DFT results

Q: What does MS-PBEl give for Ta7Ni (I4/mmm) (at 1.5 GPa)?
A: The volume is 16.7 Å³/atom.